Calculated properties

Calculations on Na2MnSnS4 (I-4) with PBEsol yield a hole effective mass m_h* harmonically averaged over directions of 8.735 m_e, a G_H of 7.36 GPa, a modulus of elasticity (Hill average) of 20.25 GPa, a maximum phonon frequency at Γ (simulation cell) of 345.1 cm-1, a highest spin magnetic moment among all atomic sites of 4.037 μ_B and a Hill-averaged Poisson ratio of 0.376.